{"compound": "NbSiO4", "space_group": "P1", "method": "r2SCAN+rVV10", "formation energy [eV atom⁻¹]": -2.90}
{"compound": "orthorhombic Sc₄MoN₄", "space_group": "Cmcm, #63", "method": "r²SCAN", "formation energy [eV atom⁻¹]": -1.87}
{"compound": "tetragonal SiB₂₀P₂₀", "space_group": "I4̄m2, #119", "method": "r²SCAN", "formation energy [eV atom⁻¹]": -0.46}
{"compound": "monoclinic Ba₃ScRhBi₄", "space_group": "C2/m, #12", "method": "r²SCAN", "formation energy [eV atom⁻¹]": -0.93}
{"compound": "BaHgSnTe4", "space_group": "Fdd2", "method": "r2SCAN+rVV10", "formation energy [eV atom⁻¹]": -0.75}
{"compound": "tetragonal Pb₂HfTiO₆", "space_group": "I4mm, #107", "method": "r2SCAN+rVV10", "formation energy [eV atom⁻¹]": -2.69}
{"compound": "Ta4Si3", "space_group": "I-43d", "method": "r²SCAN", "formation energy [eV atom⁻¹]": -0.38}
{"compound": "rhombohedral SnSe (tin selenide)", "space_group": "R3̄m, #166", "method": "r2SCAN+rVV10", "formation energy [eV atom⁻¹]": -0.42, "experimental value": "SnSe (Pnma): formation enthalpy -88.7 kJ/mol (298.15 K)"}
{"compound": "monoclinic FeTa₂Te₆", "space_group": "P2₁/m, #11", "method": "r2SCAN+rVV10", "formation energy [eV atom⁻¹]": -0.28}
{"compound": "monoclinic Al₃NbO₆", "space_group": "P2₁/m, #11", "method": "r²SCAN", "formation energy [eV atom⁻¹]": -3.07}
{"compound": "tetragonal K₃V₂O₆", "space_group": "I4/mmm, #139", "method": "r2SCAN+U", "formation energy [eV atom⁻¹]": -2.25}
{"compound": "LaYC2", "space_group": "Pmn21", "method": "r²SCAN", "formation energy [eV atom⁻¹]": -0.32}
{"compound": "monoclinic HfTc₂O₆", "space_group": "C2/m, #12", "method": "r²SCAN", "formation energy [eV atom⁻¹]": -2.33}
{"compound": "In2TeSe5", "space_group": "P1", "method": "r2SCAN+rVV10", "formation energy [eV atom⁻¹]": -0.40}
{"compound": "CuFeRu2O6", "space_group": "R3", "method": "r2SCAN+U", "formation energy [eV atom⁻¹]": -1.17}
{"compound": "monoclinic ScOsO₄", "space_group": "P2/c, #13", "method": "r²SCAN", "formation energy [eV atom⁻¹]": -2.23}